{"compound": "ordered GaAs₀.₅Sb₀.₅", "space_group": "Pmn2₁", "system": "aluminum incorporated on the gallium sublattice (AlGa) (site 3 of 4), 1/16 substitution", "method": "r2SCANh+SOC", "calculated largest eigenvalue gap in the neighborhood of the Fermi level [eV]": 0.763, "calculated HOMO-LUMO energy gap ΔE_HL [eV]": 0.763, "lab value": "undoped GaAs0.5Sb0.5 (alloy, F-43m): band gap 0.81 eV"}
{"compound": "CoIrTiSi", "space_group": "F4̄3m", "system": "(110) slab, thickness t = 8.3 Å", "method": "LDA", "remark": "not the ground state", "calculated band gap [eV]": 0.00}
{"compound": "ordered Hf₀.₅Ti₀.₅B₂", "space_group": "I4̄m2", "method": "SevenNet-0+D3(BJ) (machine-learned potential)", "V/N [Å³/atom]": 9.0}
{"compound": "HfSSe", "space_group": "C2/m", "system": "sheet, 2 layers", "method": "HSE06+D3(BJ)", "calculated band gap [eV]": 1.41}